Calculated properties

bare Cu(111) vs. methylated a-SiO2 as a SiOCH model (2.8 nm⁻² Si-CH3, 1.4 nm⁻² OH), initial uptake of RuO4 after the inhibitor 3-hexyne (100 Pa; a full layer wherever it stays), at 10 Pa precursor by transition-state theory on r2SCAN+rVV10 (no better than guessing on published processes) (remark: this method missed its lab check on sticking probabilities; first steps on ideal surfaces, not a film's selectivity; one patch of a glass that a learned potential made; the slab may have a lower form; this approach missed its lab check on selectivity; uptake on Cu(111) may be too high; uptake on SiOCH may be too low) → log10 of the uptake rate on Cu(111) over that on SiOCH (250 °C) 11.5, log10 of the uptake rate on Cu(111) over that on SiOCH (350 °C) 10.2